Computed values

compound, symmetry, system, theory, remark, result
Mg4RhAu, P2/m, -, r²SCAN, -, electronic density of states near the Fermi level (within about 0.4 eV) 0.386 states/eV per atom; Mg2Rh–Mg2Au mixing energy (I4/mmm endmembers as reference) 26.66 meV per atom
Co3Al2B2, Cmmm, "(100) surface, 5.8 Å film", vdW-DF-C09, -, highest spin magnetic moment among all atomic sites 1.073 Bohr magnetons
La2PAs, P4/mmm, -, PET-OMat-S (machine-learned potential), -, arithmetic mean of the Voigt and Reuss shear moduli 38.32 GPa; E_Hill 96.76 GPa; second-order elastic constant C11 115.4 GPa; second-order elastic constant C12 61.25 GPa; second-order elastic constant C13 26.56 GPa; second-order elastic constant C33 151.6 GPa
Cu4SiGeSe6, Cm, -, HSE, -, Cu2SiSe3–Cu2GeSe3 mixing energy (Cmc21 endmembers as reference) 0.076 meV per atom
Y3AsS2, Immm, "(100) surface, 7.9 Å film", r2SCAN+rVV10, -, work function φ 2.93 eV
MnNb2Ge, Ama2, -, GGA-PBEsol, -, electronic density of states near the Fermi level (within about 0.4 eV) 0.616 states/eV per atom; arithmetic mean of the Voigt and Reuss shear moduli 96.35 GPa; E_Hill 250.4 GPa; frequency of the highest optical mode at Γ in the computed cell 326.4 cm^-1; polycrystalline Poisson's ratio ν (Hill average) 0.299; longitudinal wave speed cL in a polycrystal 6.178 km/s
Y4MnGe8, Pmm2, -, GGA-PBEsol, -, electronic density of states near the Fermi level (within about 0.4 eV) 0.516 states/eV per atom; near-EF spin polarization -14.32 %; highest spin magnetic moment among all atomic sites 1.932 Bohr magnetons
TaCo8, I4/mmm, "(110) surface, 10.6 Å film", LDA, -, theoretical bandgap energy 0.00 eV
Pd3Cu3Sn2, Pmm2, "neutral Pd-on-Cu antisite (site 1 of 2), 32-atom cell, from the pure elements", r²SCAN, -, formation energy -0.67 eV
Pd3Ni3GeSi2, P31m, "Co substituting for Si, 1 in 6", MGGAC, -, electronic density of states near the Fermi level (within about 0.4 eV) 0.356 states/eV per atom; near-EF spin polarization -11.55 %; net μ_spin per cell 3.103 Bohr magnetons; highest spin magnetic moment among all atomic sites 2.256 Bohr magnetons
HfZn3Ga3, R-3m, -, r²SCAN, -, E_f -0.19 eV per atom
LaCo2SiP, I4mm, "B incorporated on the P sublattice, 1 in 5", GGA-PBEsol, doubtful, net μ_spin per cell 0.000 Bohr magnetons